DFT results

Compound, Space group, System, Theory, Result
cubic Sc4Rh7Ge6 (scandium rhodium germanide), No. 229, "Al_Ge center, 1/12 substitution", HSE, substitutional energy 0.2 eV
rhombohedral ordered TiW0.5Mo0.5C2, No. 160, -, HSEsol, density of electronic states g(E) within roughly 0.2 eV on either side of the Fermi level 0.282 states/eV per atom